First-principles data

- O-transfer step from adsorbed CH3CO to the Mo(321) surface, CH3CO* → CH3C* + O*: rev-vdW-DF2 (remark: not checked against measurements) reaction energy for separately adsorbed reactants and products -1.53 eV
- amorphous SiO2 slab with 4.1 Si-bound CH3 groups per nm² of surface, etch step (*O)3Si(CH3) + HF(g) + H2O(g) → (*O)3SiF + CH4(g) + H2O(g) (HF replacing CH3, with H2O as the proton's relay), at the Si that starts bonded to O at 1.61, O at 1.64, O at 1.66 and C at 1.84 Å, whose 1.84 Å bond breaks, 1.45 nm² cell: HSE06-D3(BJ)//r2SCAN+rVV10 (remark: not checked against measurements; may include the release of crowding strain; one patch of a glass that a learned potential made; one site of one small amorphous model) ΣE(isolated products) − ΣE(isolated reactants) -1.55 eV, adsorbed product complex energy with respect to the isolated reactants -2.05 eV, energy to remove the two co-adsorbed product molecules to the gas phase 0.50 eV
- amorphous WO3 with 4.1 OH/nm² (model of the native oxide on W), reaction O-H* + HfCpCl3 → O-Hf(C5H5)Cl2* + HCl (HfCpCl3 = trichloro(cyclopentadienyl)hafnium), 1.46 nm² cell: ωB97M-V//r2SCAN+rVV10 (remark: not checked against measurements; one patch of a glass that a learned potential made) reaction energy with the products still adsorbed, referenced to the separated reactants -0.79 eV, ΔE_r for non-interacting reactants going to non-interacting products -0.71 eV, product desorption energy 0.08 eV
- the reaction cyclo[CH2CH2CH2CH2CHCH]* → cyclo[CH2CH2CH2CHCHCH]* + H* on Al-terminated Al3Ti(110): optB88-vdW//rev-vdW-DF2 (remark: not checked against measurements) reaction energy for separately adsorbed reactants and products 0.17 eV
- elementary step SiH3SiH2SiH2* + * → SiH3SiH2* + SiH2* on Si-terminated Mo5Si3(110): rev-vdW-DF2 (remark: not checked against measurements; a bond is so stretched that an adsorbate may be little more than its pieces) reaction energy for separately adsorbed reactants and products -0.46 eV
- reaction Ta((CH3)3CN)(N(CH3)2)3(NH)* + H* → Ta((CH3)3CN)(N(CH3)2)2(NH)* + HN(CH3)2* on N-terminated ε-TaN(10-11): RPBE//rev-vdW-DF2 (remark: this method puts whole depositions too far uphill) reaction energy for separately adsorbed reactants and products -1.05 eV
- iPr-amd* + H2O2* → HiPr-amd* + OOH* on the Cu(111) surface, HiPr-amd: N,N'-diisopropylacetamidine, iPr-amd: N,N'-diisopropylacetamidinate: optB88-vdW//rev-vdW-DF2 (remark: not checked against measurements) reaction energy for separately adsorbed reactants and products -0.33 eV
- the reaction Al(CH3)3F* → Al(CH3)2F* + CH3* on Al-terminated Al3Ta(110): optB88-vdW//rev-vdW-DF2 (remark: this method puts whole depositions too far uphill) reaction energy for separately adsorbed reactants and products -0.38 eV
- borophosphosilicate glass with three B and two P to 14 Si (modelled as Si28B6P4O75), reaction B-O + HCl → B-Cl + H-O of one molecule with one B-O bond, lowest found in a search over such bonds: PBE0-D3(BJ) on r2SCAN+rVV10 geometries (remark: the same calculation in r2SCAN+rVV10 missed its lab check on reaction energies; the glass is a bond-switching model; the attacked bond doesn't fully break) overall reaction energy from the free gas molecule and guest-free glass to the product (negative if downhill) -0.49 eV
- Ru(0001) with 4.0 Cl/nm² on the terrace, etch step *RuO3 + *Cl → RuO3Cl(g) (the Ru is an adatom, and takes Cl from the terrace), 1.01 nm² cell: rev-vdW-DF2//r2SCAN+rVV10 (remark: not checked against measurements; a structure isn't fully relaxed) E(adsorbed product, lowest form found) − E(reactant state) 0.59 eV
- splitting of CH3OH* into CH3* + OH* on the mixed aluminum/cobalt-terminated CoAl(110) surface: optB88-vdW//rev-vdW-DF2 (remark: not checked against measurements) reaction energy for separately adsorbed reactants and products -1.18 eV
- Mo(NH3)I* rearrangement to Mo(NH2)(HI)* over Mo/N-terminated β-Mo2N(001): rev-vdW-DF2 (remark: this method puts whole depositions too far uphill) reaction energy for separately adsorbed reactants and products 1.40 eV
- amorphous Si3N4 (4.3 NH2/nm², 4.3 NH/nm²) after the reaction Mo(cht)(CO)3 → Mo(cht)(CO)2* + CO, reaction Mo(cht)(CO)2* + H2 → MoH(CO)2(cht·H)*, 1.16 nm² cell: rev-vdW-DF2//r2SCAN+rVV10 (remark: not checked against measurements; its edge-sharing tetrahedra may be unusually reactive; one patch of a glass that a learned potential made; the slab has a lower form) reaction energy with the products still adsorbed, referenced to the separated reactants 0.45 eV
- CH2CCHCHCHCHCC* → CH2CCHCH* + CHCHCC* step on the Si-terminated PtSi(011) surface, indexed with b < a < c: r2SCAN+rVV10//rev-vdW-DF2 (remark: not checked against measurements) reaction energy for separately adsorbed reactants and products -0.32 eV
- amorphous TiO2 with 4.1 OH/nm², reaction [C5H13O2Si]* + Ru(tmm)(CO)3 → [C5H13O2Si]Ru(tmm)(CO)2* + CO (Ru(tmm)(CO)3 = tricarbonyl(trimethylenemethane)ruthenium) at a full inhibitor layer of trimethoxy(propyl)silane (bound by Si(nPr)(OMe)3 + H* → SiC5H13O2* + CH4O; 2.0 per nm²), 1.46 nm² cell: rev-vdW-DF2//r2SCAN+rVV10 (remark: not checked against measurements; one patch of a glass that a learned potential made) reaction energy with the products still adsorbed, referenced to the separated reactants 0.85 eV, ΔE_r for non-interacting reactants going to non-interacting products 1.03 eV
- H atom transfer from adsorbed SiHBr to the Si-terminated C54-TiSi2(111) surface, leaving SiBr*: rev-vdW-DF2 (remark: not checked against measurements) reaction energy for separately adsorbed reactants and products 0.03 eV
- otherwise clean GaAs(001)-c(4×4)α, reaction C2H5* → H* + C2H4(g) (β-hydride elimination; the group's β H atom goes to a surface Ga atom that is two bonds from its site) at the two atoms of one dimer (Ga-C2H5 and bare As), the dimer is the middle one of its block, 1.28 nm² cell: rev-vdW-DF2//r2SCAN+rVV10 (remark: not checked against measurements) energy of reaction to the separated products 1.73 eV, reaction energy, final state = products on the surface before desorption 1.24 eV, E_des of the gaseous product 0.49 eV
- O-transfer step from adsorbed CFO to the Ir(211) surface, CFO* → CF* + O*: rev-vdW-DF2 (remark: not checked against measurements) reaction energy for separately adsorbed reactants and products -0.08 eV
- the reaction CCHCHCCC* → CCHCHC* + C2* on Al/Ir-terminated IrAl(110): r2SCAN+rVV10//rev-vdW-DF2 (remark: not checked against measurements) reaction energy for separately adsorbed reactants and products 0.07 eV
- a-SiCN:H with 39 at.% H (modeled as Si36N22C28H54), reaction Si-CH3 + H2O → Si-OH + CH4 of one molecule with one Si-CH3 bond, at one 1.85 Å bond picked for a low product, with the attacked Si bonded to 2 N and 2 C, and the leaving C to 3 H and 1 Si at angles of 108°, 110° and 114° to the bond: r2SCAN+rVV10 (remark: this method missed its lab check on reaction energies; the glass is a bond-switching model) energy change on reaction (starting from the free gas and the empty glass, by-product lost to the gas phase, negative if energetically favoured) -1.75 eV
- clean Si(001)-(2×1) surface, reaction SiCl2(g) → SiCl2* (addition to dangling bonds; the Si atom bridges the two sites) at the two atoms of one dimer (bare Ge and bare Ge), 2.36 nm² cell: rev-vdW-DF2//r2SCAN+rVV10 (remark: not checked against measurements) E(product) − E(separated reactants) -1.74 eV
- CH3C_ad → CH2C_ad + H_ad on δ-Ni2Si (100) (Ni-terminated, axes b < a < c): optB88-vdW//rev-vdW-DF2 (remark: not checked against measurements) reaction energy for separately adsorbed reactants and products 0.08 eV
- the reaction COH* → CO* + H* on Si-terminated tetragonal MoSi2(112): r2SCAN+rVV10//rev-vdW-DF2 (remark: not checked against measurements) reaction energy for separately adsorbed reactants and products -0.32 eV
- H2* ⟶ 2 H* on Mo3Si(110) with Si termination: RPBE//rev-vdW-DF2 (remark: not checked against measurements) reaction energy for separately adsorbed reactants and products 0.30 eV